At the DFT-PBE level, monoclinic SiO$_{2}$ [C2/c] (uniaxial strain ∥ [001]: +3%) (remark: doubtful) shows a hole eff. mass (directional harmonic avg.) of 1.832 mₑ. At the DFT-PBEsol level, orthorhombic MgInAlO$_{4}$ [Imma] (uniaxial strain ∥ [001]: +1%) shows a hole eff. mass (directional harmonic avg.) of 1.438 mₑ, a strain-induced change in total energy of 0.500 meV/atom and a σ (uniaxial, tension positive) of 1.542 GPa. According to LAK, tetragonal SnAl$_{2}$HfO$_{6}$ [P4/mmm] has a hole eff. mass (directional harmonic avg.) of 0.414 mₑ. At the DFT-PBEsol level, monoclinic SrLa$_{2}$SnO$_{6}$ [P2$_{1}$/c] (at p = 1.5 GPa) (remark: doubtful) shows a hole eff. mass (directional harmonic avg.) of 1.762 mₑ. According to DFT-PBEsol, tetragonal SrCaPbTiO$_{6}$ [I-4] (-0.75% equibiaxial strain in (001)) (remark: doubtful) has a hole eff. mass (directional harmonic avg.) of 5.235 mₑ. At the DFT-PBEsol level, monoclinic LuInGaAlO$_{6}$ [Cm] (uniaxial ε_[010] = +2.4%, ε$_{⊥}$ = 0) (remark: doubtful) shows a hole eff. mass (directional harmonic avg.) of 2.232 mₑ. At the mBJ level, monoclinic Si$_{3}$Ge$_{3}$N$_{8}$ [Pm] (+1% equibiaxial strain in (001)) shows a hole eff. mass (directional harmonic avg.) of 1.488 mₑ. At the DFT-PBEsol level, trigonal CdS [P3m1] (-3% equibiaxial strain in (0001)) shows a hole eff. mass (directional harmonic avg.) of 0.297 mₑ, a strain-induced change in total energy of 14.88 meV/atom and an average in-plane normal stress (+ tensile, − compressive) of -3.024 GPa. When unstrained CdS (P63mc) is measured, the hole mass is 0.8 m_e (density-of-states). At the DFT-PBE level, rhombohedral KLaO$_{2}$ [R-3m] (remark: doubtful) shows a hole eff. mass (directional harmonic avg.) of 1.367 mₑ. According to DFT-PBEsol, orthorhombic BaSrTi$_{2}$O$_{6}$ [Imm2] (remark: doubtful) has a hole eff. mass (directional harmonic avg.) of 1.255 mₑ. At the DFT-PBEsol level, alpha-LiFeO2-type LiInO$_{2}$ (-1.2% equibiaxial strain in (001)) shows a hole eff. mass (directional harmonic avg.) of 0.931 mₑ, a strain-induced change in total energy of 2.309 meV/atom and an average in-plane normal stress (+ tensile, − compressive) of -2.754 GPa. According to DFT-PBEsol, monoclinic Sn$_{3}$SiO$_{8}$ [C2] has a hole eff. mass (directional harmonic avg.) of 2.279 mₑ. At the PBE+D3(BJ) level, trigonal Na$_{2}$CuBr$_{3}$ [P-3m1] shows a hole eff. mass (directional harmonic avg.) of 2.241 mₑ. According to DFT-PBEsol, InGa3O6 [R3] (-2% biaxial strain in the (0001) plane) (remark: doubtful) has a hole eff. mass (directional harmonic avg.) of 1.377 mₑ. At the DFT (LDA) level, rhombohedral Ga$_{4}$AlP$_{5}$ [R3m] (-2.25% equibiaxial strain in (0001)) shows a hole eff. mass (directional harmonic avg.) of 0.245 mₑ, a strain-induced change in total energy of 13.59 meV/atom and an average in-plane normal stress (+ tensile, − compressive) of -4.940 GPa. At the GLLB-SC level, hexagonal B$_{2}$NP [P-6m2] (at p = 2 GPa) shows a hole eff. mass (directional harmonic avg.) of 0.097 mₑ.